Simulation summary

rev-vdW-DF2 predicts that orthorhombic YInSe3 [#36] has a volumetric mass density of 4.99 g/cc and a decomposition energy (negative if stable) of 35 meV atom⁻¹. r2SCAN meta-GGA gives trigonal Ca2RhZn6 [#164] a volumetric mass density of 5.95 g/cc, a decomposition energy (negative if stable) of 36 meV atom⁻¹, an E_coh of 2.39 eV/atom and an electronic DOS g(EF) of 0.37 per eV per atom. DFT (PBEsol) gives triclinic NiGa7Al8Sb16 [#1] a volumetric mass density of 4.94 g/cc, a decomposition energy (negative if stable) of 74 meV atom⁻¹ and an electronic DOS g(EF) of 0.31 per eV per atom. r2SCAN+rVV10 gives In2GeTe [I-42d] a volumetric mass density of 5.54 g/cc, a decomposition energy (negative if stable) of 6 meV atom⁻¹ and an E_coh of 3.18 eV/atom. r2SCAN meta-GGA gives AgCuHgSiS4 [I-4] a volumetric mass density of 5.31 g/cc, a decomposition energy (negative if stable) of 7 meV atom⁻¹ and an E_coh of 3.41 eV/atom. r2SCAN+rVV10 predicts that monoclinic Tl2Hg3Se4 [#15] has a volumetric mass density of 8.83 g/cc, a decomposition energy (negative if stable) of -22 meV atom⁻¹ and an E_coh of 2.30 eV/atom. r2SCAN+rVV10 gives tetragonal Ag2BeSnTe4 [#121] a volumetric mass density of 5.93 g/cc, a decomposition energy (negative if stable) of 57 meV atom⁻¹ and an E_coh of 3.12 eV/atom. r2SCAN meta-GGA gives LaAg4Zn2 [I4/mmm] a volumetric mass density of 8.73 g/cc, a decomposition energy (negative if stable) of 27 meV atom⁻¹, an E_coh of 2.82 eV/atom and an electronic DOS g(EF) of 0.47 per eV per atom. r2SCAN+rVV10 predicts that orthorhombic Bi3GaO6 [#36] has a volumetric mass density of 8.79 g/cc, a decomposition energy (negative if stable) of 58 meV atom⁻¹ and an E_coh of 4.27 eV/atom. HSEsol gives Ba4Sn11RuO16 [P1] a volumetric mass density of 6.17 g/cc and a decomposition energy (negative if stable) of 207 meV atom⁻¹. r2SCAN meta-GGA predicts that orthorhombic Li3CuO2 [#72] has a volumetric mass density of 3.52 g/cc, a decomposition energy (negative if stable) of 20 meV atom⁻¹ and an E_coh of 4.00 eV/atom. r2SCAN meta-GGA predicts that orthorhombic Ti4SiC2 [#63] has a volumetric mass density of 4.55 g/cc, a decomposition energy (negative if stable) of 47 meV atom⁻¹, an E_coh of 6.40 eV/atom and an electronic DOS g(EF) of 0.43 per eV per atom.